crystal & symmetry & method & quadrupole coupling size (Sr) [MHz] & highest NQR line (Sr) [MHz] \\
\hline
BaSr2F8 & Cm & DFT-r2SCAN & 35.4 & 5.84 \\